| crystal | symmetry | system | functional | remark | result |
|---|---|---|---|---|---|
| Pb (single atom) / free-standing pristine 1L 1H-WSe$_2$ | - | - | HSE06+rVV10 on r2SCAN+rVV10 geometries | the same calculation in r2SCAN+rVV10 missed its lab check | E$_b$ at the lowest-energy site, relative to the free atom (positive = bound) 0.95 eV; saddle-point energy for passing through, measured from the free-atom limit 5.14 eV |
| one Se atom on free-standing graphene with a six-atom hole (one ring) whose 6 rim atoms are replaced by N | - | - | r2SCAN+rVV10 | barely checked against measurements | E$_b$ (most stable site, vs. free atom, positive when bound) 1.75 eV |
| CuAl$_2$ | I4/mcm | complex formed by two interstitial oxygen atoms, θ-phase supercell with 96 sites, d(O–O) = 4.83 Å, no host neighbors in common, O–Al CN = 4 for each O | RPBE on rescaled r2SCAN geometries | not checked against measurements | binding energy E$_b$ (positive values indicate an attractive interaction) -0.036 eV |
| one Hf atom on suspended single-layer 1H-MoSe$_2$ containing one Mo vacancy | - | - | RPBE on r2SCAN+rVV10 geometries | the same calculation in r2SCAN+rVV10 missed its lab check | E$_b$ at the lowest-energy site, relative to the free atom (positive = bound) 11.78 eV; saddle-point energy for passing through, measured from the free-atom limit -5.43 eV; energy of the most strongly bound site measured from the adatom state on the pristine sheet -10.31 eV; ΔE$_{TS}$ for passing through the sheet (ref. adatom on pristine sheet) -3.96 eV |
| Re/1H-TaS$_2$ free-standing monolayer with one S2 double vacancy, both S atoms of a column removed (one Re atom) | - | - | rev-vdW-DF2 | the same calculation in r2SCAN+rVV10 missed its lab check; a second code binds it more weakly | E$_b$ at the lowest-energy site, relative to the free atom (positive = bound) 6.95 eV; saddle-point energy for passing through, measured from the free-atom limit -4.59 eV |
| single Fe atom on freestanding 1H-WSe$_2$ monolayer with two adjacent Se vacancies in the top Se layer | - | - | rev-vdW-DF2 on r2SCAN+rVV10 geometries | the same calculation in r2SCAN+rVV10 missed its lab check | E$_b$ at the lowest-energy site, relative to the free atom (positive = bound) 4.09 eV; saddle-point energy for passing through, measured from the free-atom limit -1.59 eV; energy of the most strongly bound site measured from the adatom state on the pristine sheet -2.55 eV; ΔE$_{TS}$ for passing through the sheet (ref. adatom on pristine sheet) -0.06 eV |
| Au single atom + V_S(top) in free-standing 1H-WS$_2$ monolayer | - | - | HSE06+rVV10 on r2SCAN+rVV10 geometries | the same calculation in r2SCAN+rVV10 missed its lab check | E$_b$ at the lowest-energy site, relative to the free atom (positive = bound) 2.93 eV; saddle-point energy for passing through, measured from the free-atom limit 3.71 eV; energy of the most strongly bound site measured from the adatom state on the pristine sheet -2.20 eV; ΔE$_{TS}$ for passing through the sheet (ref. adatom on pristine sheet) 4.44 eV |
| Al | Fm$\bar{3}$m | Mo_Al + N_i defect complex, 108-site cell, 2.12 Å separation, no common host neighbours, N with 3 Al neighbours | PBEsol on rescaled r2SCAN geometries | not checked against measurements; takes r2SCAN's k-mesh correction, which is too large for this functional; the interaction reaches far, so further shells and periodic images may matter | binding energy E$_b$ (positive values indicate an attractive interaction) -0.689 eV |
| single Hf atom on freestanding 1T-PtS$_2$ monolayer with one S vacancy in the top S layer | - | - | HSE06+rVV10 on r2SCAN+rVV10 geometries | the same calculation in r2SCAN+rVV10 missed its lab check; a lower state that displaces an atom of the sheet isn't counted; a site away from the opening is lower | E$_b$ at the lowest-energy site, relative to the free atom (positive = bound) 8.29 eV; energy of the most strongly bound site measured from the adatom state on the pristine sheet -2.38 eV |
| isolated V atom on a suspended pristine GaS monolayer | - | - | HSE06+rVV10 on r2SCAN+rVV10 geometries | the same calculation in r2SCAN+rVV10 missed its lab check | E$_b$ at the lowest-energy site, relative to the free atom (positive = bound) 2.00 eV; saddle-point energy for passing through, measured from the free-atom limit -0.41 eV |
| one Pt atom on free-standing graphene with a single C vacancy | - | - | r2SCAN+rVV10 | this method missed its lab check | E$_b$ at the lowest-energy site, relative to the free atom (positive = bound) 7.50 eV; saddle-point energy for passing through, measured from the free-atom limit -4.31 eV; energy at the most stable site relative to bulk Pt -1.39 eV; saddle-point energy for Pt permeation through the sheet, relative to bulk Pt 1.80 eV; energy of the most strongly bound site measured from the adatom state on the pristine sheet -5.75 eV; ΔE$_{TS}$ for passing through the sheet (ref. adatom on pristine sheet) -2.56 eV |
| Zr (single atom) / free-standing pristine 1L 1H-MoS$_2$ | - | - | RPBE on r2SCAN+rVV10 geometries | the same calculation in r2SCAN+rVV10 missed its lab check; a lower state that displaces an atom of the sheet isn't counted | E$_b$ at the lowest-energy site, relative to the free atom (positive = bound) 2.52 eV |
| Cu | Fm-3m | B-C pair (interstitial B and interstitial C), 108-site supercell, 2.87 Å apart, sharing 2 host neighbours, B beside 6 Cu, C beside 6 Cu | PBEsol on rescaled r2SCAN geometries | not checked against measurements; the lone B has another site of nearly the same energy | binding energy E$_b$ (positive values indicate an attractive interaction) -0.217 eV |
| single W atom on free-standing graphene with a six-atom vacancy (one ring removed) whose 6 edge atoms are substituted by N | - | - | r2SCAN+rVV10 | this method missed its lab check | E$_b$ at the lowest-energy site, relative to the free atom (positive = bound) 5.82 eV; energy at the most stable site relative to bulk W 2.54 eV; energy of the most strongly bound site measured from the adatom state on the pristine sheet -5.22 eV |
| isolated Bi atom on defective free-standing ML GaS (one V_S, upper face) | - | - | r2SCAN+rVV10 | this method missed its lab check; may not be converged | E$_b$ at the lowest-energy site, relative to the free atom (positive = bound) 2.53 eV; saddle-point energy for passing through, measured from the free-atom limit 2.00 eV; energy at the most stable site relative to bulk Bi 0.01 eV; saddle-point energy for Bi permeation through the sheet, relative to bulk Bi 4.55 eV; energy of the most strongly bound site measured from the adatom state on the pristine sheet -2.33 eV; ΔE$_{TS}$ for passing through the sheet (ref. adatom on pristine sheet) 2.21 eV |
| Zr (single atom) / free-standing pristine 1L 1H-NbS$_2$ | - | - | r2SCAN+rVV10 on rev-vdW-DF2 geometries | this method missed its lab check; noisy, as this method makes the sheet falsely magnetic | E$_b$ at the lowest-energy site, relative to the free atom (positive = bound) 7.28 eV; saddle-point energy for passing through, measured from the free-atom limit -3.64 eV |
| one Ni atom on free-standing pristine monolayer 1H-WSe2, at 6% biaxial tension | - | - | RPBE on r2SCAN+rVV10 geometries | the same calculation in r2SCAN+rVV10 missed its lab check | E$_b$ at the lowest-energy site, relative to the free atom (positive = bound) 2.90 eV; saddle-point energy for passing through, measured from the free-atom limit -2.12 eV |
| single Nb atom on free-standing graphene with a six-atom vacancy (one ring removed) whose 6 edge atoms are substituted by N | - | - | HSE06+rVV10 on r2SCAN+rVV10 geometries | the same calculation in r2SCAN+rVV10 missed its lab check | E$_b$ at the lowest-energy site, relative to the free atom (positive = bound) 6.48 eV; energy of the most strongly bound site measured from the adatom state on the pristine sheet -5.28 eV |
| one Zr atom on free-standing pristine hexagonal bilayer SiO2 | - | - | RPBE on r2SCAN+rVV10 geometries | the same calculation in r2SCAN+rVV10 missed its lab check | E$_b$ at the lowest-energy site, relative to the free atom (positive = bound) 1.54 eV; saddle-point energy for passing through, measured from the free-atom limit 1.32 eV |
| one Hf atom on free-standing monolayer 1H-WSe2 with two Se vacancies, one in each face and as close as they can be | - | - | r2SCAN+rVV10 | this method missed its lab check | E$_b$ at the lowest-energy site, relative to the free atom (positive = bound) 5.80 eV; saddle-point energy for passing through, measured from the free-atom limit -2.71 eV; energy at the most stable site relative to bulk Hf 0.89 eV; saddle-point energy for Hf permeation through the sheet, relative to bulk Hf 3.97 eV; energy of the most strongly bound site measured from the adatom state on the pristine sheet -4.02 eV; ΔE$_{TS}$ for passing through the sheet (ref. adatom on pristine sheet) -0.94 eV |
| one Al atom on free-standing monolayer 1T-TiS2 with two S vacancies, one in each face and as close as they can be | - | - | rev-vdW-DF2 on r2SCAN+rVV10 geometries | the same calculation in r2SCAN+rVV10 missed its lab check; the empty opening is metastable | E$_b$ at the lowest-energy site, relative to the free atom (positive = bound) 3.01 eV; saddle-point energy for passing through, measured from the free-atom limit -1.79 eV; energy of the most strongly bound site measured from the adatom state on the pristine sheet 0.27 eV; ΔE$_{TS}$ for passing through the sheet (ref. adatom on pristine sheet) 1.49 eV |
| single In atom on free-standing ML 1T-PtS$_2$ with a top-bottom S vacancy pair at the shortest possible separation | - | - | rev-vdW-DF2 on r2SCAN+rVV10 geometries | the same calculation in r2SCAN+rVV10 missed its lab check; the empty opening is metastable | E$_b$ at the lowest-energy site, relative to the free atom (positive = bound) 2.94 eV; saddle-point energy for passing through, measured from the free-atom limit -1.22 eV; energy of the most strongly bound site measured from the adatom state on the pristine sheet -1.35 eV; ΔE$_{TS}$ for passing through the sheet (ref. adatom on pristine sheet) 0.37 eV |
| K adatom on suspended single-layer 1H-MoS$_2$ with a single Re_Mo substitution | - | - | RPBE on r2SCAN+rVV10 geometries | the same calculation in r2SCAN+rVV10 missed its lab check | E$_b$ at the lowest-energy site, relative to the free atom (positive = bound) 1.50 eV; saddle-point energy for passing through, measured from the free-atom limit 9.08 eV; energy of the most strongly bound site measured from the adatom state on the pristine sheet -0.28 eV; ΔE$_{TS}$ for passing through the sheet (ref. adatom on pristine sheet) 10.30 eV |
| single Cs atom on freestanding 1H-WS$_2$ monolayer with two adjacent S column vacancies (four S atoms missing) | - | - | HSE06+rVV10 on r2SCAN+rVV10 geometries | the same calculation in r2SCAN+rVV10 missed its lab check | E$_b$ at the lowest-energy site, relative to the free atom (positive = bound) 3.38 eV; saddle-point energy for passing through, measured from the free-atom limit 3.19 eV; energy of the most strongly bound site measured from the adatom state on the pristine sheet -1.74 eV; ΔE$_{TS}$ for passing through the sheet (ref. adatom on pristine sheet) 4.83 eV |
| one Ru atom on suspended single-layer 1H-MoS$_2$ with one O substituting for S on the upper side | - | - | RPBE on r2SCAN+rVV10 geometries | the same calculation in r2SCAN+rVV10 missed its lab check | E$_b$ at the lowest-energy site, relative to the free atom (positive = bound) 2.29 eV; saddle-point energy for passing through, measured from the free-atom limit 1.17 eV; energy of the most strongly bound site measured from the adatom state on the pristine sheet -0.03 eV; ΔE$_{TS}$ for passing through the sheet (ref. adatom on pristine sheet) 3.43 eV |
| single Rh atom on freestanding 1T-SnS$_2$ monolayer with one S vacancy in the top S layer | - | - | rev-vdW-DF2 on r2SCAN+rVV10 geometries | the same calculation in r2SCAN+rVV10 missed its lab check | E$_b$ at the lowest-energy site, relative to the free atom (positive = bound) 6.29 eV; saddle-point energy for passing through, measured from the free-atom limit -3.93 eV; energy of the most strongly bound site measured from the adatom state on the pristine sheet -1.16 eV; ΔE$_{TS}$ for passing through the sheet (ref. adatom on pristine sheet) 1.20 eV |
| one Zn atom on suspended single-layer 1H-TaS$_2$ containing one Ta vacancy | - | - | rev-vdW-DF2 | the same calculation in r2SCAN+rVV10 missed its lab check | E$_b$ at the lowest-energy site, relative to the free atom (positive = bound) 3.15 eV; saddle-point energy for passing through, measured from the free-atom limit -2.28 eV; energy at the most stable site relative to bulk Zn -2.04 eV; saddle-point energy for Zn permeation through the sheet, relative to bulk Zn -1.18 eV; energy of the most strongly bound site measured from the adatom state on the pristine sheet -2.36 eV; ΔE$_{TS}$ for passing through the sheet (ref. adatom on pristine sheet) -1.49 eV |
| one Co atom on a free-standing graphene membrane with a H-terminated nanopore made by removing one six-membered ring, with 6 rim atoms bearing one H each | - | - | HSE06+rVV10 on r2SCAN+rVV10 geometries | the same calculation in r2SCAN+rVV10 missed its lab check | E$_b$ at the lowest-energy site, relative to the free atom (positive = bound) 0.74 eV; saddle-point energy for passing through, measured from the free-atom limit 0.40 eV; energy of the most strongly bound site measured from the adatom state on the pristine sheet -0.46 eV; ΔE$_{TS}$ for passing through the sheet (ref. adatom on pristine sheet) 0.67 eV |
| one Ru atom adsorbed on 2% biaxially tensile-strained free-standing monolayer h-BN with a single B vacancy | - | - | HSE06+rVV10 on r2SCAN+rVV10 geometries | the same calculation in r2SCAN+rVV10 missed its lab check | E$_b$ at the lowest-energy site, relative to the free atom (positive = bound) 8.84 eV; saddle-point energy for passing through, measured from the free-atom limit -7.18 eV; energy of the most strongly bound site measured from the adatom state on the pristine sheet -7.86 eV; ΔE$_{TS}$ for passing through the sheet (ref. adatom on pristine sheet) -6.20 eV |
| individual Bi atom on a substrate-free, vacancy-free h-BN single layer | - | - | rev-vdW-DF2 on r2SCAN+rVV10 geometries | the same calculation in r2SCAN+rVV10 missed its lab check | E$_b$ at the lowest-energy site, relative to the free atom (positive = bound) 0.18 eV; saddle-point energy for passing through, measured from the free-atom limit 10.15 eV |
| isolated gallium atom on a free-standing hexagonal BN monolayer with a quadruple vacancy, formed by removing one N atom and the three atoms bonded to it | - | - | rev-vdW-DF2 on r2SCAN+rVV10 geometries | the same calculation in r2SCAN+rVV10 missed its lab check | E$_b$ at the lowest-energy site, relative to the free atom (positive = bound) 5.26 eV; energy of the most strongly bound site measured from the adatom state on the pristine sheet -4.95 eV |
| Cu adatom on suspended single-layer 1H-MoS$_2$ with a single Nb_Mo substitution | - | - | HSE06+rVV10 on r2SCAN+rVV10 geometries | the same calculation in r2SCAN+rVV10 missed its lab check | E$_b$ at the lowest-energy site, relative to the free atom (positive = bound) 3.30 eV; saddle-point energy for passing through, measured from the free-atom limit 1.72 eV; energy of the most strongly bound site measured from the adatom state on the pristine sheet -1.93 eV; ΔE$_{TS}$ for passing through the sheet (ref. adatom on pristine sheet) 3.09 eV |